Simulation summary

- otherwise hydrogen-covered silicon (001)-(2×1) surface, reaction SiH2Cl2(g) → SiHCl2* + H* (dissociative adsorption; SiHCl2 goes to the Ge atom and H to the Si atom) at the two atoms of one dimer (bare Si and bare Ge), surface supercell of 2.36 nm²: r2SCAN+rVV10 transition-state interatomic distance of the Si–Ge bond made in the reaction 2.80 Å, transition-state interatomic distance of the H–Si bond made in the reaction 1.62 Å, TS bond length of the Si–H bond that is cleaved 1.66 Å, ν<sub>i</sub>(TS), lower bound 62 cm^-1
- clean Ge(001)-2×1, reaction SiH3Cl(g) → SiH2Cl* + H* (dissociative adsorption) at neighbouring atoms of two dimers in one row (bare Ge and bare Ge), 2.56 nm² cell: r2SCAN+rVV10 transition-state interatomic distance of the Si–Ge bond made in the reaction 2.67 Å, transition-state interatomic distance of the H–Ge bond made in the reaction 1.81 Å, TS bond length of the Si–H bond that is cleaved 1.70 Å, ν<sub>i</sub>(TS), lower bound 116 cm^-1